First-principles data

A V_{As}⁰ center in FeNb6As2 (space group P31m) (27-atom supercell, referenced to the pure elements) was studied in DFT (PBEsol), where its energy of formation equals 3.45 eV.

A Ni_{Si} center (site 3 of 3) in Pt3RhLa2Si4 (space group P-4m2) (12.5% Ni doping) was studied in HSE06 hybrid DFT (remark: doubtful: the average over energy may be far from the value at the Fermi level itself, and can even change the other way), where its electronic density of states near the Fermi level (within about 0.4 eV) equals 0.400 states/eV per atom.